Simulation summary

compound, symmetry, case, theory, perpendicular offset Δz of H above the highest-lying atom of the film [Å], smallest H adatom–Nb nearest-neighbour separation [Å]
niobium, Im-3m, "free-standing (110) nanofilm (thickness 1.17 nm), slab of 5 atomic layers, ordered H adlayer (6.4 atoms/nm²) on the top surface", DFT-r2SCAN, 1.05, 2.05